Simulation summary

| formula | system | method | remark | result |
|---|---|---|---|---|
| clean Ru(0001) surface | MoO2Cl2 adsorbed on a full inhibitor layer of butanal (bound by butanal → C4H7O* + ½ H2; 3.8 per nm²), 1.57 nm² surface unit cell | transition-state theory on rev-vdW-DF2//r2SCAN+rVV10 | not checked against measurements; with estimated vibrations | E_a(molecular desorption, 400 °C) in the Arrhenius rate law 1.09 eV; log10 of the rate coefficient for molecular desorption in s⁻¹ at 250 °C 6.9; log10 of the rate coefficient for molecular desorption in s⁻¹ at 400 °C 9.3; log10 of the rate coefficient for molecular desorption in s⁻¹ at 550 °C 10.7 |
| clean W(110) surface | Si2Cl6 adsorbed on a full inhibitor layer of aniline (bound by aniline → C6H6N* + ½ H2; 2.7 per nm²), less one molecule per cell,, 1.48 nm² surface unit cell | transition-state theory on optB88-vdW//r2SCAN+rVV10 | not checked against measurements; with estimated vibrations | E_a(molecular desorption, 400 °C) in the Arrhenius rate law 0.76 eV; log10 of the rate coefficient for molecular desorption in s⁻¹ at 250 °C 9.5; log10 of the rate coefficient for molecular desorption in s⁻¹ at 400 °C 11.2; log10 of the rate coefficient for molecular desorption in s⁻¹ at 550 °C 12.2 |
| aminated monoclinic HfO2(001), with 3.8 bridging NH2 and 3.8 bridging OH per nm² | MoCl5 adsorbed, 1.06 nm² cell | transition-state theory on rev-vdW-DF2//r2SCAN+rVV10 | not checked against measurements; the adsorbed molecule has a nearly broken bond; the slab has a lower form | E_a(molecular desorption, 250 °C) in the Arrhenius rate law 1.43 eV; log10 of the rate coefficient for molecular desorption in s⁻¹ at 150 °C 1.6; log10 of the rate coefficient for molecular desorption in s⁻¹ at 250 °C 4.9; log10 of the rate coefficient for molecular desorption in s⁻¹ at 350 °C 7.1; log10 of the rate coefficient for molecular desorption in s⁻¹ at 450 °C 8.6 |
| OH-terminated amorphous SiO₂ (4.1 OH nm⁻²) | bis(cyclopentadienyl)nickel adsorbed, 1.45 nm² surface unit cell | transition-state theory on r2SCAN+rVV10 | not checked against measurements; one patch of a glass that a learned potential made; the slab has a lower form | E_a(molecular desorption, 250 °C) in the Arrhenius rate law 0.73 eV; log10 of the pre-exponential factor for molecular desorption in s⁻¹ at 250 °C 16.3; log10 of the rate coefficient for molecular desorption in s⁻¹ at 150 °C 7.5; log10 of the rate coefficient for molecular desorption in s⁻¹ at 250 °C 9.2; log10 of the rate coefficient for molecular desorption in s⁻¹ at 350 °C 10.3; log10 of the rate coefficient for molecular desorption in s⁻¹ at 450 °C 11.1 |
| bare TiN(100) | dicarbonyl(cyclopentadienyl)(ethyl)ruthenium adsorbed, 1.16 nm² cell | transition-state theory on rev-vdW-DF2//r2SCAN+rVV10 | not checked against measurements | E_a(molecular desorption, 250 °C) in the Arrhenius rate law 1.25 eV; log10 of the rate coefficient for molecular desorption in s⁻¹ at 150 °C 4.6; log10 of the rate coefficient for molecular desorption in s⁻¹ at 250 °C 7.5; log10 of the rate coefficient for molecular desorption in s⁻¹ at 350 °C 9.4; log10 of the rate coefficient for molecular desorption in s⁻¹ at 450 °C 10.8 |